{"compound": "silicon dioxide", "space_group": "Cc, No. 9", "system": "shear strain of +1.5% between the [010] and [001] directions", "method": "Tersoff (force field)", "strain energy [meV/atom]": 0.287, "τ_shear [GPa]": 0.386}